DFT results

| compound | case | theory | remark | initial-state In 1s binding-energy shift (relative to its element's mean in the defect-free film) [eV] | initial-state In 1s binding-energy shift (relative to the same atom without the defect) [eV] |
|---|---|---|---|---|---|
| amorphous indium gallium zinc oxide with an atomic ratio of In:Ga:Zn = 3:1:1 | In atom (bonded to 6 O; 3.74 Å from the defect) at an O vacancy holding two H (charge +2; as one H on metal and a hydroxyl; the missing O was bonded to 2 In and 2 Zn; nearest metals In at 2.0 Å, Zn at 2.2 Å, In at 2.4 Å, Zn at 2.7 Å and Zn at 3.1 Å) | DFT-r2SCAN | not checked against measurements; a learned potential made the glass; without the cell's charged background, about 0.2 eV higher per unit of positive charge; with the core hole its sign may differ | 0.31 | 0.09 |